Compound, System, Functional, Remark, Result
reaction Al(CH3CH(CH2)CH3)2(acac)* → Al(CH3CH(CH2)CH3)2* + acac* on Al-terminated RuAl(100), acac: acetylacetonate, harmonic transition-state theory on rev-vdW-DF2, "this method missed its lab check on barriers; a lower path, on which other bonds change too, may exist; a much lower path may exist; no saddle, and the path may rise further", "log10 k_f(200 °C) in s⁻¹ -11.6; log10 k_f(300 °C) in s⁻¹ -7.0; log10 k_f(400 °C) in s⁻¹ -3.8; log10 k_b (s⁻¹ per site, unit coverages) at 300 °C 5.3; log₁₀ of the surface reaction probability per collision from the gas phase at 300 °C -2.6"
amorphous Al2O3 with 7.2×10¹⁴ OH/cm², "reaction [CH3S]* + Mo(CO)6 → [CH3S]Mo(CO)5* + CO at a full inhibitor layer of methanethiol (bound by MeSH + OH* → CH3S* + H2O; 4.5 per nm²), less one molecule per cell,, 1.11 nm² surface unit cell", HSE06-D3(BJ)//r²SCAN+rVV10, not checked against measurements; an unconfirmed saddle; one patch of a glass that a learned potential made; the slab has a lower form, transition-state energy relative to the separated reactants 0.24 eV; activation barrier relative to the adsorbed state 1.08 eV
tetragonal-phase ZrO2 with space group P42/nmc, "in-plane cell vectors of the polar phase's (111) plane scaled by -3% biaxial strain, own orientation of lowest energy", r²SCAN, "the same calculation in r2SCAN+rVV10 missed its lab check; the tetragonal cell is distorted, and is tetragonal only on average", "ε_r^S (static, mean) 22.2; out-of-plane static dielectric constant (constant strain, fourfold axis ~55° from the surface normal) 13.9; lowest principal static κ at fixed strain 13.5; middle eigenvalue of the static dielectric tensor at fixed strain 18.0; greatest principal value of the static relative permittivity tensor at zero strain change 35.1"
amorphous InGaZnO4 (cooled at 3 K/ps), "O atom (bonded to 1 In and 2 Ga; 3.26 Å from the defect) at an O vacancy (charge +2; the missing O was bonded to 1 In, 1 Ga and 2 Zn; nearest metals Zn at 2.1 Å, In at 2.2 Å, Zn at 2.3 Å, Ga at 2.6 Å and Ga at 3.6 Å)", LAK on r²SCAN geometries, such values missed their lab check; a learned potential made the glass; includes a lasting rearrangement of the glass, ¹⁷O NMR quadrupolar coupling parameter C_Q 6.15 MHz
NH2/Al3Ti(110) adlayer system with Al termination, 1.4 nm² surface supercell, r²SCAN+rVV10//rev-vdW-DF2, "not checked against measurements; the surface itself rearranges; at best metastable in rev-vdW-DF2; may be far too high, as forms that rebuild the surface were set aside", "average formation energy per adsorbate at a coverage of 14.3 nm⁻², relative to gas-phase NH3 and H2 -0.51 eV"
"Sc,Ta co-doped antipolar orthorhombic Pbca ZrO2 with 6.25% Sc and 6.25% Ta on the cation sites", "zero stress, one Zr28Sc2Ta2O64 special quasirandom structure (SQS)", r²SCAN+rVV10, -, ECN(O) 3.4; average length of bonds to O 2.138 Å
β-ZrF4(-111), "reaction Zr(hfac)* + F* + Hhfac(g) → Zr(hfac)2* + HF(g) at a top Zr atom (originally bonded to 6 F), 1.80 nm² cell", rev-vdW-DF2//r²SCAN+rVV10, not checked against measurements, reaction energy ΔE for taking up the ligand 0.18 eV
amorphous SiO2 with 4.1 F per nm², "etch step (*O)2SiF2 + HF(g) → (*O)SiF3 + *OH (HF breaking the Si-O back bond), at the Si that starts bonded to F at 1.56, F at 1.58, O at 1.60 and O at 1.61 Å, whose 1.61 Å bond breaks, 1.45 nm² cell", HSE06-D3(BJ)//r²SCAN+rVV10, "one edge is a state of the slab's back; one patch of a glass that a learned potential made; one site of one small amorphous model; the surface is metastable, as it has a lower form", "calculated HOMO–LUMO gap of the thin slab before the step, including surface states 7.63 eV; slab valence band maximum (VBM) including surface states, relative to vacuum, before reaction -9.82 eV; LUMO level of the slab before the etch step (E_vac = 0) -2.19 eV; calculated transition-state bandgap of the thin slab with surface states 7.60 eV; calculated thin-slab band gap including surface states with the products adsorbed 7.63 eV"